Simulation summary

With RPBE on r2SCAN geometries, we obtain for dissolved Re in molybdenum phosphide [#187] (rich limits from the elemental reference phases or the onset of spontaneous vacancy formation, neglecting secondary compound phases) (remark: the same calculation in r2SCAN missed its lab check) an equilibrium activation energy for diffusion by the Mo vacancy mechanism, relative to its most stable site (Mo-rich limit) of 5.78 eV and a Q (V_Mo mechanism, equilibrium, P-rich, from the most stable site) of 4.53 eV.
Calculations on an ordered monolayer of the phosphonic acid C6H6F9O3P (R-PO(OH)2 → RPO3H* + ½ H2, R = 1H,1H,2H,2H-perfluorohexyl) on pristine Ir(111) with rev-vdW-DF2 (remark: not checked against measurements; a thicker slab probably binds a little more strongly; a small difference, which magnifies errors) yield a reaction energy per additional molecule as coverage goes from 2.24 to 2.62 nm⁻² (negative if favourable) of -2.2 eV and a reaction energy per additional molecule as coverage goes from 2.62 to 3.14 nm⁻² (negative if favourable) of -2.5 eV.
Calculations on Ca on Be's site next to a vacancy of Be in wurtzite BeO [P63mc] (in the lowest form on its migration path) with HSE06 (remark: a rival form or path lies close; not checked against measurements) yield a lowest diagonal component of the elastic dipole tensor in its principal axes, for charge state -2 and a Fermi level at the valence band edge (positive if it swells the crystal) of 16.6 eV, an intermediate principal value of the force dipole tensor (elastic dipole, positive for dilation of the crystal) in the -2 charge state, E_F at the valence band top of 31.2 eV and a largest elastic dipole eigenvalue at charge -2, Fermi energy at the valence-band maximum (positive if the lattice expands) of 37.7 eV.
Calculations on a complex of germanium on a lattice site and sulfur on a lattice site in silicon (charge +1, spin 1/2, about C3v symmetry, nucleus: Si with 4 Si at 2.35 to 2.36 Å, 3.87 Å from the atom with the most spin, mean of 6 alike) with HSE06 (remark: the isotropic part lacks core polarization) yield a smallest-magnitude principal value of the ²⁹Si hyperfine tensor of -5.62 MHz, a ²⁹Si hyperfine parameter A_2 (principal values ordered by magnitude) of -5.98 MHz and a ²⁹Si principal hyperfine coupling constant of largest magnitude of -7.35 MHz.
With PBEsol on HSE06 geometries, we obtain for a Si dangling bond (backed by three N) with Sb in place of the Si (charge 0; 6.6 Å into the amorphous Si3N4 from the interface; nearest its centre are Sb at 0.0 Å, N at 2.1 Å and N at 2.1 Å) in a stack of SiO₂ with an underlying Si₃N₄ layer (remark: atoms' shifts narrowly missed their lab check; one small model of the interface) an initial-state ΔBE(Si 2p) due to the defect (single atom, higher ΔBE of 2 site types 2.9 Å from defect center) of -0.05 eV, an initial-state Si 2p XPS shift produced by the defect at a single atomic site 3.0 Å from its center of -0.14 eV, an initial-state contribution to the defect-induced Si 2p binding-energy shift ΔE_B, averaged over 2 atoms at a distance of 3.3 Å from the defect center of -0.12 eV, an initial-state Si 2p XPS shift produced by the defect at a single atomic site 3.4 Å from its center of 0.06 eV, an initial-state N 1s XPS shift produced by the defect at a single atomic site 3.4 Å from its center of 0.07 eV and a defect-induced ΔE_B(Si 2p) (initial state, one atom 3.5 Å from the defect center, lower of 2 distinct values there) of -0.07 eV.
Calculations on gaseous Sn(OEt)4 (name: tetraethoxotin) with G0W0@ωB97X-D3(BJ)//ωB97X-D3(BJ) (remark: not checked against measurements) yield an ionization energy of occupied level 8, counted from the highest, degenerate levels grouped of 14.4 eV, an ionization energy of occupied level 9, counted from the highest, degenerate levels grouped of 14.6 eV, an ionization energy of occupied level 10, counted from the highest, degenerate levels grouped of 15.3 eV, an ionization energy of occupied level 11, counted from the highest, degenerate levels grouped of 15.5 eV, an ionization energy of occupied level 12, counted from the highest, degenerate levels grouped of 16.1 eV and an ionization energy of occupied level 13, counted from the highest, degenerate levels grouped of 16.4 eV.
Calculations on the dissociation of adsorbed SiH₄ into adsorbed SiH₃ and H on I-covered, Si-terminated tetragonal MoSi₂(112) (6.5 I nm⁻²) (lateral cell area: 1.24 nm²) with harmonic transition-state theory on rev-vdW-DF2 (remark: this method missed its lab check on clean surfaces' barriers; the layer has a lower arrangement that the search missed; the surface itself rearranges) yield a log10 of the reactive uptake coefficient at 300 °C, excluding site blocking by the layer of -11.7.
With r²SCAN, we obtain for a complex of a substitutional silicon impurity at the aluminum site and an oxygen vacancy in theta-aluminum oxide (charge 0, at a 3-fold site of O, C1 symmetry, atom: the defect's Si, with 3 O and 1 Al as neighbours) a largest principal self-force constant with all other atoms frozen of 29.4 eV/Å², a middle eigenvalue of the on-site force-constant matrix with all other atoms held fixed of 26.7 eV/Å² and a self-force constant along the softest principal axis with the rest of the lattice frozen of 18.1 eV/Å².
With r2SCAN with HSE06 band edges, we obtain for interstitial phosphorus in ordered ZnSe₀.₂₅S₀.₇₅ [#215] (ordered alloy, at the chemical-potential limit that minimizes the defect formation energy, μ_P = 0 eV referenced to the element) (remark: a lower state may be missing; the defect may not keep this charge in a larger cell; an unsure finite-size correction; not checked against measurements) an energy of formation for net charge +4 with the electron chemical potential at the VBM of 2.09 eV.
With HSE06 on r2SCAN geometries, we obtain for a Zn atom (bonded to 3 O; to 4 O without the defect; 3.10 Å from the defect) at an O vacancy holding one H (charge -1; as H on metal; the missing O was bonded to 3 In; nearest metals In at 2.1 Å, In at 2.2 Å, In at 2.3 Å, Zn at 3.1 Å and Zn at 3.2 Å) in amorphous In-Zn-O with In:Zn = 1:1 (remark: such values missed their lab check; a learned potential made the glass; it may ionize in a larger cell; metals trap two of the electrons, and in HSE06 such forms are almost never as stable as charge +1) a C_Q(⁶⁷Zn) of 12.6 MHz.
Calculations on an O atom (neighbours Zn at 1.96 Å (which has 4 O), In at 2.11 Å (5 O), In at 2.23 Å (6 O), In at 2.46 Å (5 O); 2.14 Å from the defect) at an O vacancy (charge +2; the missing O was bonded to 2 In and 1 Ga; nearest metals In at 1.7 Å, Ga at 2.1 Å, In at 2.5 Å, Ga at 2.8 Å and Zn at 3.0 Å) in amorphous In-Ga-Zn oxide (In:Ga:Zn = 2:3:1) with HSE06 on r2SCAN geometries (remark: such values missed their lab check; a learned potential made the glass; includes a lasting rearrangement of the glass; the sign means little, as η is near 1) yield a nuclear quadrupole coupling constant C_Q of ¹⁷O of -1.59 MHz and a quadrupole asymmetry parameter η of 0.73.
With r²SCAN, we obtain for a Ga atom (bonded to 5 O; 3.81 Å from the defect) at interstitial H (charge -1; as H on metal; nearest metals Ga at 1.5 Å, Ga at 2.7 Å, Ga at 2.8 Å, Ga at 2.9 Å and Ga at 3.1 Å) in amorphous In-Ga-O with In:Ga = 1:5 (remark: not checked against measurements; a learned potential made the glass; usually not the lowest form at this charge; without the cell's charged background, about 0.2 eV higher per unit of positive charge; with the core hole its sign may differ) an initial-state Ga 1s core-level binding energy shift relative to the Ga average in the defect-free film of 0.00 eV and a change in the atom's initial-state Ga 1s binding energy on introducing the defect of -0.05 eV.
With rev-vdW-DF2, we obtain for the band of the bend of CH bonded to two C and Hf (mixed with the C-C stretch of CH bonded to two C and Hf; the 4th highest in wavenumber of 6 such; 2 modes per cell) at the reacting site after the step O-H* + (O)2Hf(C5H5)(NMe2)* → (O)3Hf(C5H5)* + HNMe2 (earlier: HfCp(NMe2)3 binds at O-H and loses NMe2 as HNMe2, then the grafted group loses NMe2 as HNMe2 to another O-H) on amorphous SiO2 with 4.1 OH per nm² (1.5 nm² cell) (remark: not checked against measurements; one small patch, and a learned potential made the glass; the product may have lower forms) an integrated IR absorption intensity per cell, polarised along the surface normal of 8.4 km/mol.
Calculations on a neutral S atom on Ge's site in H-covered Ge(110) (1.36 nm² cell) with r2SCAN+rVV10 (remark: this method missed its lab check) yield an E_seg(6→4), negative = favourable of 0.00 eV and an E_seg, sixth layer → top layer, with the top-site H released as ½ H₂ gas (negative = favourable) of -1.21 eV.
Calculations on SiH₂N(CH₃)₂* dissociation into N(CH₃)₂* and SiH₂* on the Si/Ti-terminated Ti₅Si₃(0001) surface with harmonic transition-state theory on rev-vdW-DF2 (remark: this method missed its lab check on barriers; the program warned about an electronic state) yield a log10 of the forward rate constant in s⁻¹ at 200 °C of 1.1, a log10 of the forward rate constant in s⁻¹ at 300 °C of 3.3, a log10 of the forward rate constant in s⁻¹ at 400 °C of 4.8 and a log10 of the reverse rate coefficient in s⁻¹ per surface site at 300 °C, for unit coverages of the reacting species of 3.6.
Calculations on the recoil ejection of HfF from the surface of (-111) surface of monoclinic HfO₂, originally clean, then dosed with 3.1 HF per nm² (outward normal recoil of the entire HfF group, E = 25.49 eV (5 Hf-O bonds to the substrate, Hf depth 2.23 Å from the topmost atom), 1.31 nm² lateral cell, 0 K, 1 trajectory, ejected fragment = kicked atoms + ligands carried along − any that split off) with r2SCAN molecular dynamics yield a restoring force on the departing fragment at 97.3 fs of 2.58 eV/Å, a restoring force on the departing fragment at 119.8 fs of 2.06 eV/Å, a restoring force on the departing fragment at 143.8 fs of 1.45 eV/Å, a restoring force on the departing fragment at 172.3 fs of 2.50 eV/Å, a restoring force on the departing fragment at 202.3 fs of 1.87 eV/Å and a restoring force on the departing fragment at 239.8 fs of 0.83 eV/Å.